First-principles data

1. hydroxylated α-cristobalite SiO2(101) (single silanols, 4.9 OH/nm²), surface O atom (bonded to Si, and to Zn of the adsorbate; 0.3 Å below the adsorbate-free surface's top heavy atom) beside the adsorbed product of the step O-ZnMe* + H → O-Zn(CH2)* + H2 (earlier: ZnMe2 binds at O-H and loses Me as CH4), surface concentration Γ = 0.61 nm⁻²: HSE06 ΔSCF on r2SCAN+rVV10 geometries (remark: its lab check passed, but had no case like this; the product may have lower forms) EB(O 1s) (adsorbate-free surface E_vac = 0, calibrated to one experimental line) 536.69 eV, O 1s binding energy shift relative to the substrate peak -1.26 eV
2. Y-substituted AlN in the rocksalt structure (Y cation-site fraction 8.33%), stress-free, Al44Y4N48 SQS supercell, one configuration: r2SCAN+rVV10 (remark: this method missed its lab check) ΔE relative to wurtzite 309.1 meV per formula unit
3. aluminum nitride, Hf(Al)-C(N) associate, charge -1, spin 1/2, about Cs symmetry, nucleus: Al with 4 N at 1.85 to 1.91 Å, 5.29 Å from the atom with the most spin: HSE (remark: the isotropic part lacks core polarization) ²⁷Al isotropic hyperfine coupling constant 32.4 MHz, b(²⁷Al) = (A∥ − A_iso)/2 1.57 MHz
4. YAG (Y3Al5O12) (Ia-3d), Au on Al's site, on the 24d site with 4 O neighbours at a mean 1.77 Å: r2SCAN with HSE06 band edges lowest value of q among the stable charge states -2 e
5. Co(CH2CHCH2)(CO)3* + H* -> Co(CO)3* + CH3CHCH2* on Co (0001): rev-vdW-DF2 Co-C bond length in the transition state (breaking bond) 2.26 Å, forming C-H bond distance at the TS 1.52 Å, rigid-slab imaginary frequency at the first-order saddle point, given as a positive number 973 cm^-1, Q_ads^TS (Bader, net) -1.41 e, ZPE difference between transition state and initial state -0.06 eV
6. CoH(PF3)4 + OH → Co(PF3)4 + H2O (abstraction, gas phase): r2SCAN-D4//ωB97X-D3(BJ) (remark: the same calculation in ωB97M-V missed its lab check on transition metals' reaction enthalpies) enthalpy of reaction at 298 K -180.5 kJ/mol
7. Si-doped layered hexagonal ZnO with charge-compensating cation vacancies (Si on 4.17%, vacancies on 4.17% of cation sites), layers held flat, stress-free, Zn44Si2O48 SQS supercell, one configuration: r2SCAN+rVV10 (remark: not checked against measurements) lattice constant a 3.395 Å, c 4.430 Å
8. non-crystalline HfO2 carrying 6.7 OH per nm² of surface, Si atom (bonded to 3 H and N) of intact adsorbed SiH3(NEt2), surface concentration Γ = 0.84 nm⁻²: r2SCAN on r2SCAN+rVV10 geometries (remark: one small patch, and a learned potential made the glass) initial-state Bader charge of Si (no core hole) 2.72 e, Bader atomic charge q(Si) in the core-hole final state, hole charge counted 2.03 e, ΔN_Bader of the adsorbate (core-hole state minus ground state, overestimates charge transfer) 0.15